r2SCAN+rVV10 predicts that perovskite KMgF3 (Pm-3m) (anion: F) has a reaction energy for hydrolysis to HF of 0.67 eV per H₂O.